Simulation summary

Within r2SCAN, Ni4Sn5Ge3 (P-43m) (+1.6% uniaxial strain along [001]) is found to have a crystallographic density D_x of 7.847 g/cc, a mean nearest-neighbour distance of 2.605 Å, a shortest Sn–X distance (X in the first shell) of 2.574 Å, a longest Sn–X distance (X = first-shell neighbor) of 2.666 Å and an average lateral strain of -0.446 %. TaPdIn (Cmcm) was studied in r2SCAN, where its crystallographic density D_x equals 12.60 g/cc, its mean nearest-neighbour distance equals 2.756 Å, its length of lattice vector a equals 4.334 Å, its b equals 11.63 Å, its c equals 4.203 Å and its ⟨d_NN⟩ (Ta site, 13-fold coordination) equals 3.008 Å. Ti₃NbCu₂Al₆ (R3m) was studied in r2SCAN, where its crystallographic density D_x equals 4.833 g/cc, its mean nearest-neighbour distance equals 2.616 Å, its length of lattice vector a equals 5.124 Å, its c equals 23.82 Å, its mean interatomic distance between niobium and its 16 nearest neighbouring atoms equals 2.983 Å and its mean interatomic distance between titanium and its 16 nearest neighbouring atoms equals 2.988 Å. Ag4ICl3 (Pm-3m) was studied in r2SCAN, where its crystallographic density D_x equals 5.914 g/cc, its mean nearest-neighbour distance equals 2.857 Å, its length of lattice vector a equals 5.715 Å, its mean interatomic distance between chlorine and its 6 nearest neighbouring atoms equals 2.857 Å and its mean interatomic distance between iodine and its 6 nearest neighbouring atoms equals 2.857 Å. Within r2SCAN, InAl4Sb5 (Cm) is found to have a crystallographic density D_x of 4.528 g/cc, a mean nearest-neighbour distance of 2.686 Å, a length of lattice vector a of 14.65 Å, a b of 4.420 Å, a c of 10.82 Å and a lattice angle β of the conventional cell of 119.5 deg. Zr₇Mo (P4/mmm) was studied in PBEsol, where its crystallographic density D_x equals 7.311 g/cc, its mean nearest-neighbour distance equals 2.961 Å, its length of lattice vector a equals 4.859 Å, its c equals 7.067 Å and its mean first-shell distance ⟨R⟩ for the Zr site equals 3.154 Å. Within r2SCAN, Ta₂TiN₃ (P6₃/mmc) is found to have a crystallographic density D_x of 11.97 g/cc, a mean nearest-neighbour distance of 2.188 Å, a length of lattice vector a of 2.915 Å, a c of 17.03 Å and a ⟨d_NN⟩ (Ti site, 6-fold coordination) of 2.155 Å. Within r2SCAN, L12 Pt₃Sn (under biaxial strain of -1% in the (001) plane) is found to have a crystallographic density D_x of 18.06 g/cc, a mean nearest-neighbour distance of 2.818 Å, a shortest Pt–X distance (X in the first shell) of 2.818 Å, a longest Pt–X distance (X = first-shell neighbor) of 2.850 Å and an ε_zz (z normal to the (001) plane) of 1.276 %.